Calculated properties

DFT (r2SCAN) gives amorphous Mo56Ni32Nb12 (remark: a learned potential made the glass) a harmonic cV at 500 K of 0.291 J g⁻¹ K⁻¹ and a harmonic cV at 600 K of 0.293 J g⁻¹ K⁻¹.

r2SCAN+rVV10 predicts that amorphous (Ta2O5)0.504(GeO2)0.361(BaO)0.135 (remark: a learned potential made the glass) has a density ρ of 6.708 g/cm^3, a modulus of elasticity of 81.425 GPa, a mean coordination of the cations of 5.639, an average bond length d_avg of 2.068 Å and an energy of formation from the elements of -2.790 eV/atom.

DFT (r2SCAN) gives amorphous Fe45Co28Zr12B15 (remark: a learned potential made the glass) a density ρ of 7.57 g/cm^3.

r2SCAN+rVV10 predicts that amorphous (HfO2)0.75(MgO)0.25 (remark: a learned potential made the glass) has a clamped-ion relative permittivity of 4.08 and a static dielectric constant of 18.7.

DFT (r2SCAN) gives amorphous Si0.57Sc0.23Al0.11La0.09O1.066N0.479 (remark: a learned potential made the glass) a theoretical band gap including tail states of 3.057 eV.

r2SCAN+rVV10 predicts that amorphous Zn30Ga29In22Zr19 oxide (remark: a learned potential made the glass) has a clamped-ion relative permittivity of 4.02 and a static dielectric constant of 16.0.

r2SCAN+rVV10 gives amorphous Sb58Te42 (remark: a learned potential made the glass) a density ρ of 6.025 g/cm^3, a modulus of elasticity of 25.064 GPa, a mean coordination number ⟨r⟩ of 2.793, an average bond length d_avg of 2.910 Å and an energy of formation from the elements of 0.046 eV/atom.

r2SCAN+rVV10 gives amorphous (BaO)0.433(HfO2)0.398(Ta2O5)0.17 (remark: a learned potential made the glass) a density ρ of 7.185 g/cm^3, a modulus of elasticity of 71.059 GPa, a mean coordination of the cations of 6.438, an average bond length d_avg of 2.361 Å and an energy of formation from the elements of -3.413 eV/atom.

hybrid DFT (HSE06) gives hydrogen in an interstitial position (H_i) in amorphous Sr20Ti20O60 (at.%) (remark: this method failed its lab check; a learned potential made the glass; the carrier often lies away from the defect) a SD of the (+1/0) level above EV over sites of 0.13 eV and a SD of the (0/-1) level above EV over sites of 0.39 eV.

r2SCAN+rVV10 gives amorphous Si30.8N43.4H25.8 (at.%, density 2.3 g/cm³) (remark: a learned potential made the glass; this method failed its lab check; its conductivities tend to be low) a harmonic (Allen-Feldman) thermal conductivity at 100 K of 0.374 W/mK, a harmonic (Allen-Feldman) thermal conductivity at 150 K of 0.579 W/mK, a harmonic (Allen-Feldman) thermal conductivity at 200 K of 0.736 W/mK, a harmonic (Allen-Feldman) thermal conductivity at 250 K of 0.854 W/mK, a harmonic (Allen-Feldman) thermal conductivity at 400 K of 1.07 W/mK and a harmonic (Allen-Feldman) thermal conductivity at 500 K of 1.14 W/mK.

DFT (r2SCAN) predicts that a selenium substitutional on tantalum (Se_Ta) in amorphous Ta28.57O71.43 (at.%) (mean over sites, Fermi level at the valence band's top, against trigonal Se and bcc Ta) (remark: the same calculation in HSE06 failed its lab check; a learned potential made the glass) has an E_form for charge state +1 of 7.87 eV, an E_form for charge state 0 of 9.71 eV and an E_form for charge state -1 of 10.41 eV.

r2SCAN+rVV10 predicts that amorphous Si62Mg17Y11Al10 oxynitride with 56% N (remark: a learned potential made the glass) has a mean Born effective charge of aluminum of 2.76 e, a mean Born effective charge of magnesium of 2.11 e, a mean Born effective charge of nitrogen of -2.34 e, a mean Born effective charge of oxygen of -2.03 e, a mean Born effective charge of silicon of 3.11 e and a mean Born effective charge of yttrium of 3.65 e.

DFT (r2SCAN) gives amorphous Si77Ti12P11 oxide (remark: a learned potential made the glass) a static dielectric constant of 4.523.

r2SCAN with HSE06's shift predicts that amorphous Ge48Sb14Te11Se27 (remark: a learned potential made the glass) has a refractive index n at λ = 1550 nm of 4.424.

DFT (r2SCAN) predicts that a bismuth substitutional on hafnium (Bi_Hf) in amorphous Hf33.33O66.67 (at.%) (average over sites) (remark: the same calculation in HSE06 failed its lab check; a learned potential made the glass) has a trap level Et − Ev (+/0) of 1.01 eV, a trap level Et − Ev (0/-) of 0.82 eV, a trap level Et − Ev (-/2-) of 4.03 eV and a trap level Et − Ev (+/-) of 0.92 eV.

r2SCAN+rVV10 predicts that amorphous (Al2O3)0.191(TiO2)0.355(ZrO2)0.329(La2O3)0.125 (remark: a learned potential made the glass) has a harmonic cV at 500 K of 0.617 J g⁻¹ K⁻¹ and a harmonic cV at 600 K of 0.641 J g⁻¹ K⁻¹.